We ran LAK on r2SCAN geometries on an O atom (neighbours Ga at 1.82 Å (which has 4 O), In at 2.14 Å (6 O), In at 2.22 Å (5 O), In at 2.62 Å (5 O); 2.41 Å from the defect) at an O vacancy holding one H (charge +1; as H on metal; the missing O was bonded to 2 In and 1 Ga; nearest metals Ga at 1.8 Å, In at 2.0 Å, In at 2.4 Å, Zn at 3.2 Å and Zn at 3.3 Å) in amorphous InGaZnO4 (cooled at 3 K/ps) (remark: such values missed their lab check; a learned potential made the glass; the sign means little, as η is near 1) and found that its ¹⁷O NMR quadrupolar coupling parameter C_Q is -2.61 MHz and its electric-field-gradient (EFG) asymmetry η is 0.99.